DFT results

Compound & Symmetry & System & Theory & Remark & Result \\
\hline
Pb$_2$ZrTiO$_6$ & Amm2, #38 & - & DFT-PBE & - & wavenumber of the lowest-lying optical phonon at the Brillouin zone centre (negative if imaginary) 44.60 cm^-1 \\
FeSb$_2$ & - & thin film exposing the (001) face, approx. thickness 8 Å, Cr instead of the outermost Fe & AM05 & - & density of states within about 0.2 eV of the Fermi energy 1.018 states/eV per atom; near-E$_F$ spin polarization -28.03 %; maximum spin magnetic moment on a single atom 3.905 Bohr magnetons \\
SrPd$_2$Ge$_2$ & I4/mmm, #139 & lanthanum-on-strontium substitution, 1 out of 5 & SCAN & doubtful: it includes the strain energy of another functional's geometry & substitution energy E$_{sub}$ -0.68 eV \\
gamma-TiCu(100) surface & P4/nmm, #129 & 6.2 Å slab & DFT-PBEsol & doubtful: it includes the strain energy of another functional's geometry & surface energy per unit area 2.28 J/m2 \\
Sn8Ge4Pb3Si & P3m1 & - & r2SCAN+rVV10 & - & density of states within about 0.4 eV of the Fermi energy 0.181 states/eV per atom \\
InGaN$_2$ & P3m1, #156 & - & PET-MAD-S 1.6 (machine-learned potential) & - & mean atomic volume 13.4 Å³ per atom \\
LaAgAl$_3$(100) surface & I4mm, #107 & 10.9 Å slab & r2SCAN+SOC & - & work function 3.98 eV \\
Cs$_2$PbSnBr$_3$Cl$_3$ & Cmmm, #65 & - & DFT (LDA) & - & directional harmonic mean hole mass ⟨1/m$_h$*⟩⁻¹ 0.085 m_e \\